crystal; space group; theory; bulk modulus [GPa]
Lu₃C; No. 164; r²SCAN+D4; 67
KCuGeS₃; No. 17; r2SCAN meta-GGA; 48
Al₇RuSi₁₆O₄₂(O₂)₃; No. 1; r²SCAN+rVV10; 55
Y₄Sc₃S₈; No. 139; r2SCAN meta-GGA; 87